First-principles data

In₂SSe (#160), neutral Se vacancy, supercell of 28 atoms | PBE+D3(BJ) | mean outward NN displacement Δr around the defect: -0.323 Å | largest atomic shift in the host crystal: 0.372 Å
AlAs₄In₃ (#160), neutral As on the In site (site 3 of 3), 32-atom supercell, referenced to the pure elements | LAK (remark: doubtful: it includes the strain energy of another functional's geometry) | energy of formation: 2.17 eV
GeSiW (#107), Sn incorporated on the Ge sublattice, 1 in every 9 substituted | DFT-PBE | energy of substitution: 1.17 eV
AlGaN₂(110) (#123), film thickness 6.2 Å | DFT-PBEsol | IP: 4.35 eV